Calculated properties

otherwise Cl-terminated Si(001)-2×1, band of the Si-Si stretch of SiH bonded to two Cl and Si (mixed with the motion of the slab's own bonds; symmetric Si-Cl stretch of Cl bonded to Si; one mode per cell) at the reacting site after the step SiHCl3(g) → SiHCl2* + Cl* (at the two atoms of one dimer (bare Si and bare Si)), 2.4 nm² cell | rev-vdW-DF2 (remark: not checked against measurements; the product may have lower forms; less sure, as it couples to atoms that were held) | integrated IR absorption intensity per cell, polarised along the surface normal 1.9 km/mol
α-cristobalite SiO$_2$(101) surface with 4.9 single silanol groups per nm², band of the antisymmetric Ga-O stretch of OH bonded to Ga (one mode per cell) at the reacting site before the step Ga-O-H* + HfCl4 → Ga-O-HfCl3* + HCl (earlier: GaMe3 binds at O-H and loses Me as CH4, then H2O replaces the grafted group's Me with OH, releasing CH4 (twice)), 1.6 nm² cell | rev-vdW-DF2 (remark: not checked against measurements; less sure, as it couples to atoms that were held) | integrated IR absorption intensity per cell, polarised along the surface normal 1.4 km/mol
β-Si3N4(0001) with 6.0 NH2 and 6.0 NH per nm², band of the antisymmetric Si-N stretch of NH bonded to two Si (one mode per cell) at the reacting site after the step N-H* + MoCl5 → N-MoCl4* + HCl, 1.5 nm² cell | PBEsol (remark: not checked against measurements; other bonds also changed, which the equation doesn't show; the product may have lower forms; less sure, as it couples to atoms that were held) | integrated IR absorption intensity per cell, polarised along the surface normal 0.1 km/mol
amorphous InGaZnO4 with 6.9 OH per nm², band of the bend of OH bonded to Ga (the higher in wavenumber of 2 such; one mode per cell) at the reacting site before the step O-HfCl3* + H2O → O-HfCl2(OH)* + HCl (earlier: HfCl4 binds at O-H and loses Cl as HCl), 1.2 nm² cell | PBEsol (remark: not checked against measurements; one small patch, and a learned potential made the glass; other bonds also changed, which the equation doesn't show) | integrated IR absorption intensity per cell, polarised along the surface normal 10 km/mol